DFT results

| Compound | Symmetry | Method | Remark | Mixing enthalpy with respect to Fm3̄m LaPo and Fm3̄m LaTe [meV/atom] |
|---|---|---|---|---|
| tetragonal La₂PoTe | No. 123 | r2SCAN+SOC | doubtful: it includes the strain energy of another functional's geometry | 7.759 |